DFT results

Crystal	Space group	Case	Functional	Remark	Substitution energy [eV]
tetragonal CuGa₃As₂Se₂	#115	Ge-for-As substitution, 1/8 substitution	SCAN+rVV10	doubtful: it includes the strain energy of another functional's geometry	0.9
Ca3PtZn8	R-3m	In substituting for Zn (6-fold site), 1 in 32	r²SCAN	-	0.2
MoPtNi2	Pnma	Au substituting for Pt, 1 in 8	PET-OMat-S (machine-learned potential)	-	1.2
hexagonal Co₃Si	#194	W-for-Si substitution, 1/6 substitution	PET-OMat-S (machine-learned potential)	-	1.0
full-Heusler MnCo₂Si	-	Ca-for-Mn substitution, 1/8 substitution	PET-OMat-S (machine-learned potential)	-	2.1
tetragonal Zr₃Te	#123	Se-for-Te substitution, 1/8 substitution	HSE	-	-0.1
wurtzite boron phosphide	#186	Sb-for-B substitution, 1/36 substitution	PET-MAD-S 1.6 (machine-learned potential)	-	4.4
monoclinic Cs₂PdBi₂	#15	Rb-for-Cs substitution (18-fold site), 1/12 substitution	HSE	-	0.2
triclinic ordered Cd₀.₆Hg₀.₄Se₀.₈Te₀.₂	#1	Ag-for-Hg substitution (next to 2 Se and 2 Te), 1/6 substitution	BEEF-vdW	-	0.4
low-temperature monoclinic bismuth phosphate	-	As-for-P substitution, 1/4 substitution	GGA-PBEsol	-	3.9
tetragonal Sc₅Pt₄Ga	#123	Hg-for-Ga substitution, 1/4 substitution	PET-MAD-S 1.6 (machine-learned potential)	-	0.3
trigonal Hg₅ZnS₃Se₃	#156	P-for-S substitution (site 3 of 3), 1/9 substitution	GGA-PBEsol	-	1.4
hexagonal HfCu₂Al	#194	Ge-for-Al substitution, 1/8 substitution	r²SCAN	-	0.3
TaN	P-62m	Zn substituting for Ta (6-fold site), 1 in 18	GGA-PBEsol	-	4.0
monoclinic CoCu₇	#10	Fe-for-Cu substitution (site 4 of 5), 1/28 substitution	r2SCAN+rVV10	doubtful: it includes the strain energy of another functional's geometry	0.2
AgCuIn4	Cccm	Pd substituting for Cu, 1 in 6	PET-OMat-S (machine-learned potential)	-	-1.2
Tl6SI4	P4/mnc	Cd substituting for Tl (site 1 of 2), 1 in 24	HSE	-	1.1
monoclinic ScMnCo₂C	#10	Ga-for-Co substitution, 1/12 substitution	GGA-PBEsol	-	1.4
tetragonal MnFe₂Al	#139	Mg-for-Mn substitution, 1/8 substitution	GGA-PBEsol	-	1.5
tetragonal Mg₂Rh₅GaB₂	#127	C-for-B substitution, 1/8 substitution	r2SCAN+SOC	doubtful: it includes the strain energy of another functional's geometry	1.9
Ta3Nb5P8	Amm2	W substituting for Nb (site 3 of 4), 1 in 10	PET-MAD-S 1.6+D3(BJ) (machine-learned potential)	-	1.5
trigonal La₃Co₂In₄	#143	Zn-for-In substitution (next to 3 In and 6 La), 1/12 substitution	GGA-PBEsol	-	0.2
orthorhombic AgAlSnSe₄	#74	Sb-for-Se substitution (next to 1 Ag, 2 Al and 1 Sn), 1/16 substitution	BEEF-vdW	-	1.7
rhombohedral TaNb₂C₂	#166	Mo-for-Nb substitution, 1/14 substitution	MACE-MPA-0 (machine-learned potential)	-	0.7